amorphous ternary oxide containing gallium and zinc in a mole ratio of 1 to 2, Zn atom (bonded to 4 O; 3.96 Å from the defect) at interstitial H (charge -1; as H on metal; nearest metals Zn at 1.6 Å, Zn at 1.8 Å, Zn at 2.8 Å, Zn at 3.2 Å and Ga at 3.3 Å); LAK on r²SCAN geometries (remark: such values missed their lab check; a learned potential made the glass; usually not the lowest form at this charge; includes a lasting rearrangement of the glass); ⁶⁷Zn quadrupolar coupling constant C_Q 15.9 MHz
amorphous ternary oxide containing indium and zinc in a mole ratio of 1 to 1, Zn atom (bonded to 4 O; 2.75 Å from the defect) at interstitial H (charge +1; as a hydroxyl; nearest metals Zn at 2.3 Å, Zn at 2.5 Å, In at 2.7 Å, Zn at 2.7 Å and In at 2.9 Å); HSE06 on r²SCAN geometries (remark: such values missed their lab check; a learned potential made the glass; includes a lasting rearrangement of the glass); ⁶⁷Zn quadrupolar coupling constant C_Q -23.0 MHz
amorphous ternary oxide containing gallium and zinc in a mole ratio of 1 to 5, Zn atom (bonded to 4 O and 1 H; to 4 O without the defect; 2.16 Å from the defect) at interstitial H (charge -1; as H on metal; nearest metals Zn at 1.7 Å, Zn at 2.0 Å, Zn at 2.2 Å, Zn at 3.0 Å and Ga at 3.2 Å); HSE06 on r²SCAN geometries (remark: such values missed their lab check; a learned potential made the glass; usually not the lowest form at this charge); ⁶⁷Zn quadrupolar coupling constant C_Q 17.4 MHz
a-InGaZnO (In:Ga:Zn = 4:2:3), Zn atom (bonded to 4 O; to 5 O without the defect; 3.30 Å from the defect) at an O vacancy (charge +2; the missing O was bonded to 3 In and 1 Ga; nearest metals In at 2.0 Å, In at 2.4 Å, In at 2.7 Å, Ga at 2.9 Å and In at 3.2 Å); LAK on r²SCAN geometries (remark: such values missed their lab check; a learned potential made the glass); ⁶⁷Zn quadrupolar coupling constant C_Q 21.6 MHz
a-InGaZnO (In:Ga:Zn = 1:1:2), Zn atom (bonded to 4 O; 2.59 Å from the defect) (the higher in coupling of 2 such) at interstitial H (charge -1; as a hydroxyl; nearest metals Zn at 2.6 Å, Zn at 2.6 Å, Ga at 2.6 Å, Ga at 2.6 Å and In at 2.9 Å); HSE06 on r²SCAN geometries (remark: such values missed their lab check; a learned potential made the glass; metals trap two of the electrons, and in HSE06 such forms are almost never as stable as charge +1; includes a lasting rearrangement of the glass); ⁶⁷Zn quadrupolar coupling constant C_Q 22.2 MHz
amorphous ternary oxide containing indium and zinc in a mole ratio of 1 to 2, Zn atom (bonded to 4 O at 1.91 to 1.98 Å), quenched, defect-free, sample ID 1; LAK on r²SCAN geometries (remark: such values missed their lab check; a learned potential made the glass); ⁶⁷Zn quadrupolar coupling constant C_Q 13.7 MHz
a-InGaZnO (In:Ga:Zn = 2:1:2), Zn atom (bonded to 5 O at 1.91 to 2.35 Å), quenched, defect-free, sample ID 2; HSE06 on r²SCAN geometries (remark: such values missed their lab check; a learned potential made the glass); ⁶⁷Zn quadrupolar coupling constant C_Q 16.9 MHz
amorphous In-Ga-Zn oxide (In:Ga:Zn = 3:1:2), Zn atom (bonded to 4 O; 2.33 Å from the defect) at interstitial H (charge -1; as a hydroxyl; nearest metals Zn at 2.3 Å, Zn at 2.5 Å, In at 2.6 Å, In at 2.6 Å and In at 2.9 Å); r2SCAN (remark: such values missed their lab check; a learned potential made the glass; it may ionize in a larger cell; metals trap two of the electrons, and in HSE06 such forms are almost never as stable as charge +1); ⁶⁷Zn quadrupolar coupling constant C_Q 17.0 MHz; quadrupole asymmetry parameter η 0.76
non-crystalline InGaZnO4 formed by cooling at 3 kelvin per picosecond, Zn atom (bonded to 5 O; 2.84 Å from the defect) at interstitial H (charge -1; as H on metal; nearest metals Zn at 1.6 Å, Ga at 2.0 Å, Zn at 2.2 Å, Zn at 2.8 Å and Ga at 2.9 Å); r2SCAN (remark: such values missed their lab check; a learned potential made the glass; usually not the lowest form at this charge); ⁶⁷Zn quadrupolar coupling constant C_Q 17.1 MHz; quadrupole asymmetry parameter η 0.44
a-InGaZnO (In:Ga:Zn = 1:1:4), Zn atom (bonded to 4 O; 3.74 Å from the defect) at an O vacancy holding one H (charge -1; as H on metal; the missing O was bonded to 1 Ga and 2 Zn; nearest metals Zn at 1.6 Å, Zn at 1.7 Å, Zn at 2.1 Å, Zn at 2.2 Å and Zn at 3.3 Å); r2SCAN (remark: such values missed their lab check; a learned potential made the glass; it may ionize in a larger cell; metals trap two of the electrons, and in HSE06 such forms are almost never as stable as charge +1; includes a lasting rearrangement of the glass); ⁶⁷Zn quadrupolar coupling constant C_Q -22.2 MHz; quadrupole asymmetry parameter η 0.86
amorphous In-Ga-Zn oxide (In:Ga:Zn = 2:1:3), Zn atom (bonded to 4 O at 1.93 to 2.10 Å), defect-free, quenched sample 2; r²SCAN with semicore states (remark: such values missed their lab check; a learned potential made the glass; the sign means little, as η is near 1); ⁶⁷Zn quadrupolar coupling constant C_Q -19.8 MHz
amorphous In-Zn oxide (In:Zn = 1:3), Zn atom (bonded to 4 O; 3.91 Å from the defect) at an O vacancy holding one H (charge -1; as H on metal; the missing O was bonded to 1 In and 3 Zn; nearest metals Zn at 1.9 Å, Zn at 2.0 Å, Zn at 2.1 Å, In at 2.1 Å and Zn at 3.0 Å); HSE06 on r²SCAN geometries (remark: such values missed their lab check; a learned potential made the glass; it may ionize in a larger cell; metals trap two of the electrons, and in HSE06 such forms are almost never as stable as charge +1); ⁶⁷Zn quadrupolar coupling constant C_Q 34.4 MHz
a-InGaZnO (In:Ga:Zn = 5:1:6), Zn atom (neighbours O at 1.88, 1.94 and 2.11 Å; H at 1.62 Å; nearest metal Zn at 2.72 Å; 1.62 Å from the defect) at interstitial H (charge -1; as H on metal; nearest metals Zn at 1.6 Å, In at 2.0 Å, Zn at 3.0 Å, Ga at 3.1 Å and Zn at 3.2 Å); LAK on r²SCAN geometries (remark: such values missed their lab check; a learned potential made the glass; usually not the lowest form at this charge); ⁶⁷Zn quadrupolar coupling constant C_Q 29.7 MHz; quadrupole asymmetry parameter η 0.53
amorphous In-Ga-Zn oxide (In:Ga:Zn = 1:3:2), Zn atom (bonded to 4 O at 1.92 to 2.04 Å), defect-free, quenched sample 7; LAK on r²SCAN geometries (remark: such values missed their lab check; a learned potential made the glass); ⁶⁷Zn quadrupolar coupling constant C_Q 18.9 MHz
amorphous ternary oxide containing gallium and zinc in a mole ratio of 2 to 1, Zn atom (bonded to 4 O; to 5 O without the defect; 2.49 Å from the defect) at an O vacancy holding two H (charge 0; as two H on metals; the missing O was bonded to 3 Ga; nearest metals Ga at 1.6 Å, Ga at 2.2 Å, Ga at 3.1 Å, Zn at 3.2 Å and Ga at 3.3 Å); r2SCAN (remark: such values missed their lab check; a learned potential made the glass); ⁶⁷Zn quadrupolar coupling constant C_Q -21.2 MHz; quadrupole asymmetry parameter η 0.32
amorphous In-Ga-Zn oxide (In:Ga:Zn = 4:1:1), Zn atom (bonded to 4 O at 1.95 to 2.03 Å), defect-free, quenched sample 2; HSE06 on r²SCAN geometries (remark: such values missed their lab check; a learned potential made the glass); ⁶⁷Zn quadrupolar coupling constant C_Q -16.9 MHz